DFT results

GGA-PBEsol gives a neutral Ga vacancy in Hf2GaC (R-3m) (28-atom cell, from the pure elements) a formation energy E_f of 2.36 eV.
HSE predicts that neutral antisite La on the Na sublattice (site 2 of 2) in monoclinic Na₂LaBiTe₄ (P2/m, No. 10) (32 atoms per supercell, pure elements as reference) (remark: doubtful: it includes the strain energy of another functional's geometry) has a formation energy E_f of -0.48 eV.